Simulation summary

hybrid DFT (HSE06) run on ordered Ga0.125Al0.875N (Cm), substitutional vanadium on the Ga site, an ordered alloy finished: V–N nearest-neighbour bond length for charge -1 = 2.04 Å, vanadium displacement from the lattice site in the -1 charge state = 0.07 Å